{"formula": "mono-F-terminated Ge(110), one F per top-layer Ge", "case": "etch step (*Ge)(*GeF)2GeF + MeOH(g) → (*Ge)(*GeF)2Ge(OCH3) + HF(g) (MeOH replacing F), periodic surface cell, 1.36 nm² in area", "xc": "transition-state theory on r2SCAN+rVV10", "remark": "this method missed its lab check on barriers; the products lie above the transition state", "log10 of the rate per vacant site in s⁻¹ for barrier crossing from the gas phase, 1 Torr and 250 °C": 1.8, "log10 of the rate per vacant site in s⁻¹ for barrier crossing from the gas phase, 1 Torr and 600 °C": 1.6, "log10 of the unimolecular rate constant in s⁻¹ at 25 °C, adsorbed state to transition state": 2.2, "log10 of the unimolecular rate constant in s⁻¹ at 250 °C, adsorbed state to transition state": 6.5, "log10 of the unimolecular rate constant in s⁻¹ at 600 °C, adsorbed state to transition state": 8.7}